Formula & System & Method & Remark & W character at the bottom of the conduction band [%] & Conduction-band-edge spin splitting ΔE$_c$ (minority − majority) [eV] \\
\hline
α-Ga$_2$O$_3$ (R-3c) doped with W on 3.12% of the Ga sites (1.3×10²¹ cm⁻³) & periodic array of neutral dopants, at the undoped r2SCAN lattice, site symmetry 3, no spin-orbit coupling & TASK on r2SCAN geometries & not checked against measurements & 0.7 & 0.053 \\